Zr<sub>3</sub>GeO (Cmcm, no. 63) was studied in r2SCAN with the coupling to phonons, where its Sommerfeld constant from r2SCAN with any spin-orbit coupling correction included equals 5.50 mJ/(mol K²). Experiment gives Ti2SnC (P63/mmc) a linear thermal expansion coefficient of 10 10⁻⁶/K (211 MAX phase, polycrystal, dilatometry). Within r2SCAN, quasi-harmonic to first order, titanium tin carbide MAX phase is found to have a direction-averaged linear expansion coefficient α<sub>L</sub>(300 K) computed with the r2SCAN functional of 8.2 ×10⁻⁶ K⁻¹, an average linear thermal expansion coefficient from 300 to 1000 K calculated with r2SCAN of 9.29 ×10⁻⁶ K⁻¹, an average Grüneisen parameter at 300 K (r2SCAN) of 1.51 and an α<sub>V</sub> B<sub>T</sub> (300 K, r²SCAN) of 3.46 MPa/K. the Fe<sub>6</sub>AlB<sub>2</sub> (100) surface (Immm, no. 71) was studied in r²SCAN, where its specific surface energy equals 2.36 J m-2. Within r²SCAN, LiBaGe2 (Pnma) is found to have an atomic volume of 25.7 A^3/atom. Within Boltzmann equation in r2SCAN, ordered ZnTe<sub>0.5</sub>Se<sub>0.5</sub> (R3m, no. 160) is found to have an off-diagonal share of the lattice thermal conductivity at 300 K from r2SCAN Boltzmann transport of 0.66 %, a lattice thermal conductivity anisotropy ratio κ<sub>max</sub>/κ<sub>min</sub> at 300 K (BTE, r2SCAN) of 1.05, a worst-direction phonon thermal conductivity k<sub>ph</sub> at 300 K (Boltzmann transport, r2SCAN) of 10.89 W/m·K, a mean phonon Γ/ω at 300 K (r2SCAN BTE) of 1.05 % and an average lattice thermal conductivity at 300 K from the Boltzmann transport equation with r2SCAN of 11.22 W/m·K. Within HSE06, HgGa<sub>4</sub>As<sub>4</sub>S (R3m, no. 160) is found to have a computed minimum direct band gap of 1.15 eV. germanium disulfide (I-42d, no. 122) was studied in phonons at Γ and the response to a field (r2SCAN), where its static dielectric constant ε<sub>s</sub> (AMSET input) equals 8.0 and its effective polar phonon frequency in energy units equals 33 meV. Within r²SCAN, ordered Mg<sub>0.75</sub>Zn<sub>0.25</sub>O (I4/mmm, no. 139) is found to have an atomic volume of 9.4 A^3/atom. When GaSb (F-43m) is measured, the thermal conductivity is 0.35 W/(cm K) (cubic, 298 K). gallium antimonide-I was studied in Boltzmann equation in r2SCAN+rVV10, where its off-diagonal share of the lattice thermal conductivity at 300 K from r2SCAN Boltzmann transport equals 0.00 %, its lattice thermal conductivity anisotropy ratio κ<sub>max</sub>/κ<sub>min</sub> at 300 K (BTE, r2SCAN) equals 1.00, its worst-direction phonon thermal conductivity k<sub>ph</sub> at 300 K (Boltzmann transport, r2SCAN) equals 37.86 W/m·K, its mean phonon Γ/ω at 300 K (r2SCAN BTE) equals 0.50 % and its average lattice thermal conductivity at 300 K from the Boltzmann transport equation with r2SCAN equals 37.86 W/m·K. Within PBEsol+U+V, Ruddlesden–Popper Sr3V2O7 (I4/mmm) (element: V) is found to have an average linear-response Hubbard U of 6.60 eV, a metal–ligand Hubbard ⟨V⟩ (LR) of 1.50 eV and a d-state share of the valence band edge calculated with PBEsol+U+V of 18 %. PrRe<sub>2</sub>Si<sub>2</sub> (Imma, no. 74) was studied in r²SCAN, where its intraband plasma energy at the r2SCAN level equals 2.60 eV, its ρ(300 K) for 8 nm × 8 nm wire from r2SCAN equals 48.0 uOhm cm, its electrical resistivity due to phonon scattering at 77 K, calculated with Ziman's formula and the r2SCAN functional equals 5.82 uOhm cm, its Drude relaxation time at 300 K (r2SCAN) equals 17.5 fs, its temperature coefficient of the phonon-limited resistivity at 300 K equals 0.376 % per K and its ρ<sub>max</sub>/ρ<sub>min</sub> over crystal directions in r2SCAN equals 6.63. La<sub>6</sub>Ir<sub>3</sub>Sn (P2<sub>1</sub>/m, no. 11) was studied in r²SCAN, where its crystal density equals 8.31 g cm⁻³, its decomposition energy (negative if stable) equals 19 meV/atom, its energy of cohesion equals 5.60 eV per atom and its density of states at the Fermi energy equals 0.69 per eV per atom. Zr<sub>6</sub>PtSb<sub>2</sub> (P-62m, no. 189) was studied in r²SCAN, where its atomic volume equals 22.0 A^3/atom. GaSbS<sub>4</sub> (P2/m, no. 10) was studied in r2SCAN+rVV10, where its κ<sub>ph</sub>,a (300 K, r2SCAN BTE) equals 7.10 W/m·K, its lattice thermal conductivity along the b axis at 300 K (BTE, r2SCAN) equals 8.51 W/m·K, its c-axis lattice thermal conductivity at 300 K from the Boltzmann transport equation with r2SCAN equals 1.92 W/m·K, its Λ at κ<sub>cum</sub>/κ<sub>L</sub> = 0.5 (r2SCAN phonon BTE, 300 K) equals 40.3 nm, its directionally averaged lattice thermal conductivity κ<sub>l</sub> at 300 K for a monoisotopic composition (Peierls–Boltzmann equation, r2SCAN) equals 5.86 W/m·K and its four-phonon (4ph) share of scattering among the phonons responsible for heat transport at 300 K from the Peierls–Boltzmann equation in r2SCAN equals 5.0 %. Within r2SCAN+rVV10, ZnIn<sub>2</sub>TeSe<sub>3</sub> (P2/m, no. 10) is found to have a formation energy from the elements of -0.64 eV per atom. Within r²SCAN, Li<sub>3</sub>ScBi<sub>2</sub> (P-3m1, no. 164) is found to have a crystal density of 6.33 g cm⁻³, a decomposition energy (negative if stable) of 13 meV/atom and a density of states at the Fermi energy of 0.08 per eV per atom. Sc<sub>2</sub>PdGe (P2<sub>1</sub>/m, no. 11) was studied in r²SCAN, where its atomic volume equals 19.1 A^3/atom. A (001)-oriented surface of SbO(AsO<sub>4</sub>) (P2<sub>1</sub>2<sub>1</sub>2<sub>1</sub>, no. 19) was studied in r²SCAN, where its specific surface energy equals 1.05 J m-2. Within r²SCAN, Y4CoGe8 (Cm) is found to have a formation energy from the elements of -0.69 eV per atom. Y2RuGe2 (C2/m) was studied in LDA, where its atomic volume equals 19.6 A^3/atom. Zr2NTe (R3m) was studied in r²SCAN, where its formation energy from the elements equals -1.28 eV per atom. Within r²SCAN, Y<sub>3</sub>Bi<sub>2</sub>Te (P-3m1, no. 164) is found to have an electron-phonon resistivity at 300 K of 28.9 uOhm cm. Within r²SCAN, the Hf<sub>4</sub>ON (21-1) surface (P2<sub>1</sub>/c, no. 14) is found to have a specific surface energy of 2.18 J m-2. ThCo<sub>2</sub>Al<sub>10</sub> (Cmcm, no. 63) was studied in r²SCAN, where its crystal density equals 5.08 g cm⁻³, its decomposition energy (negative if stable) equals 18 meV/atom, its energy of cohesion equals 4.29 eV per atom and its density of states at the Fermi energy equals 0.41 per eV per atom.